LaMg2VN4 (Pmn21)
functional: DFT (r2SCAN)
powder SHG coefficient: 9.85 pm/V
d$_{max}$ for E(2ω) ∥ E(ω): 14.2 pm/V
Miller's delta: 0.083 pm/V

ScGeSbO$_{6}$ (P4$_{2}$nm, No. 102)
functional: DFT (r2SCAN)
powder SHG coefficient: 0.56 pm/V
d$_{max}$ for E(2ω) ∥ E(ω): 0.68 pm/V
Miller's delta: 0.017 pm/V

SrV2O6 (C222)
functional: DFT (r2SCAN)
powder SHG coefficient: 0.70 pm/V
d$_{max}$ for E(2ω) ∥ E(ω): 0.96 pm/V
Miller's delta: 0.038 pm/V

Cu2BeSiS4 (I-42m)
functional: DFT (r2SCAN)
powder SHG coefficient: 4.94 pm/V
d$_{max}$ for E(2ω) ∥ E(ω): 6.75 pm/V
Miller's delta: 0.028 pm/V

RuSeS (P213)
functional: DFT (r2SCAN)
powder SHG coefficient: 9.74 pm/V
d$_{max}$ for E(2ω) ∥ E(ω): 13.3 pm/V
optical refractive index: 3.935
Miller's delta: 0.003 pm/V

Hg$_{2}$GeSe$_{4}$ (I-4, No. 82)
functional: DFT (r2SCAN)
powder SHG coefficient: 106 pm/V
d$_{max}$ for E(2ω) ∥ E(ω): 145 pm/V
Miller's delta: 0.178 pm/V

YAlTe3 (Ama2)
functional: DFT (r2SCAN)
powder SHG coefficient: 14.4 pm/V
d$_{max}$ for E(2ω) ∥ E(ω): 27.6 pm/V
Miller's delta: 0.080 pm/V

ReO3-type ScF$_{3}$
functional: DFT (r2SCAN)
powder SHG coefficient: 0.00 pm/V
d$_{max}$ for E(2ω) ∥ E(ω): 0.00 pm/V